- Ag at the Σ5 (310)/[001] symmetric tilt GB in body-centred cubic W, solute swapped for a W atom 2.1 Å from the plane of the boundary, one per 0.79 nm² of boundary area: DFT (r2SCAN) (remark: this method missed its lab check) segregation energy ΔE_seg from a bulk W substitutional site (negative if bound) -0.61 eV